First-principles data

Co2FeSi (space group Fm-3m), -1.2% uniaxial strain along [001] / MACE-MPA-0 (machine-learned potential) / lowest ω_opt(Γ) (< 0 if imaginary): 204.8 cm-1